With HSE06, we obtain for rhombohedral AlHgN<sub>3</sub>O<sub>6</sub> in R3, rhombohedral a calculated band gap of 4.20 eV.
Calculations on rhombohedral CaSe<sub>3</sub>TeZn<sub>3</sub> in R3m, rhombohedral with HSE06 yield a calculated band gap of 1.74 eV.
Calculations on monoclinic Ba<sub>2</sub>BiSb<sub>3</sub>Se<sub>8</sub> in Cm, monoclinic with r²SCAN50 yield a calculated band gap of 2.82 eV.
Calculations on tetragonal AgBaHfNaS<sub>4</sub> in P-42c, tetragonal with LDA yield a calculated band gap of 1.45 eV.
With HSE06, we obtain for triclinic CuGaMnS<sub>3</sub> in P1, triclinic (spins up-up-down-down) a calculated band gap of 1.78 eV.
With WC, we obtain for monoclinic BaS<sub>4</sub>Ti in C2/c, monoclinic (-1% biaxial strain in the (100) plane) a calculated band gap of 1.32 eV.
With HSE06, we obtain for W2AlC in P63/mmc a calculated band gap of 0.00 eV.
With HSE12, we obtain for C20H8N2S4 in P21 (at 6 GPa) a calculated band gap of 2.23 eV.
With HSE06, we obtain for LaY2O4I in P4/mmm (on the lattice of LaBi2O4I) a calculated band gap of 3.50 eV.
Calculations on rhombohedral Cd<sub>2</sub>MgTe<sub>7</sub>Zn<sub>4</sub> in R3m, rhombohedral (+1.5% biaxial strain in the (0001) plane, other dimensions held) with r²SCAN yield a calculated band gap of 1.29 eV.
Calculations on monoclinic GaO<sub>3</sub>Sc in C2/c, monoclinic with HSE06 yield a calculated band gap of 5.28 eV.
With rVV10, we obtain for C4H4GaI3N2 in P-1 (+1.6% biaxial strain in the (001) plane) a calculated band gap of 2.10 eV.
With WC, we obtain for a sheet of CdSnSeTe (+1% biaxial strain in its plane) a calculated band gap of 0.42 eV.
Calculations on tetragonal Cl<sub>5</sub>Rb<sub>2</sub>SbSe in I4mm, tetragonal (+2.25% shear strain between [110] and [001]) with HSE06 yield a calculated band gap of 1.18 eV.
Calculations on rhombohedral Ag<sub>2</sub>C<sub>2</sub>MgO<sub>6</sub> in R-3, rhombohedral (on the lattice of Na2MgC2O6) with rSCAN yield a calculated band gap of 1.95 eV.
With HSE06, we obtain for rock-salt indium nitride a calculated band gap of 1.10 eV. Experimentally, InN (wurtzite, P63mc) has a band gap of 0.69 eV (298 K).
With PBE0, we obtain for monoclinic F<sub>6</sub>In<sub>2</sub>V in C2/m, monoclinic (spins alternating (010) planes) a calculated band gap of 1.20 eV.
With r²SCAN, we obtain for hexagonal WSi2 in P6222 (-0.8% uniaxial strain along [1-100]) (remark: doubtful: the gap is so narrow that the bands may be crossed or inverted) a calculated band gap of 0.14 eV. Measurements on WSi2 (hexagonal, P6222) find a band gap of 0.4 eV (film, thermal gap from intrinsic region above 800 K, metastable phase, sheet resistivity vs temperature).
With HSE06, we obtain for Pt7Ni5 in Pmm2 (-2% biaxial strain in the (010) plane) a calculated band gap of 0.00 eV.
Calculations on tetragonal FeI<sub>4</sub> in I-42m, tetragonal with rVV10 yield a calculated band gap of 0.00 eV.
Calculations on monoclinic Hf<sub>3</sub>N<sub>8</sub>Si<sub>3</sub> in C2, monoclinic (+1% biaxial strain in the (001) plane, other dimensions held) with r²SCAN yield a calculated band gap of 2.30 eV.
Calculations on BaCuNiF6 in C2 with HSE06 yield a calculated band gap of 4.21 eV.
Calculations on C6F4I2 in P21/c (-1% biaxial strain in the (001) plane) with DD-r²SCANH yield a calculated band gap of 5.64 eV.
Calculations on orthorhombic AgC<sub>4</sub>CuN<sub>6</sub> in Amm2, orthorhombic (-1% biaxial strain in the (001) plane) with r²SCAN0 yield a calculated band gap of 4.65 eV.
Calculations on orthorhombic ordered Zn<sub>0.5</sub>Hg<sub>0.5</sub>Se<sub>0.5</sub>Te<sub>0.5</sub> in Pmm2, orthorhombic with PBEsol yield a calculated band gap of 0.00 eV.
Calculations on monoclinic copper germanium selenide (Cu<sub>2</sub>GeSe<sub>3</sub>) in Cm, monoclinic with HSE12 yield a calculated band gap of 0.00 eV. As measured, Cu2GeSe3 (Imm2) has a band gap of 0.78 eV (direct).
With DD-PBE0, we obtain for monoclinic C<sub>5</sub>FeO<sub>5</sub> in C2/c, monoclinic (at 1 GPa) a calculated band gap of 6.60 eV.
With HSE06+D3, we obtain for cubic xenon (Xe) in Fm-3m, cubic (at 4 GPa) a calculated band gap of 7.55 eV. Measurements on Xe (solid, Fm-3m) at ambient pressure find a band gap of 9.32 eV (4.2 K, exciton absorption series limit).
Calculations on MgLuNi4 in F-43m with HSE06 yield a calculated band gap of 0.00 eV.
Calculations on orthorhombic BrF<sub>3</sub>Tl<sub>4</sub> in Pmmm, orthorhombic with HSE06 yield a calculated band gap of 2.55 eV.
With B3LYP, we obtain for Mg2SnGe2O8 in C2/m a calculated band gap of 4.98 eV.
Calculations on orthorhombic C<sub>4</sub>H<sub>16</sub>Cl<sub>6</sub>N<sub>2</sub>Pt in Immm, orthorhombic (-0.8% uniaxial strain along [100]) with mBEEF yield a calculated band gap of 2.49 eV.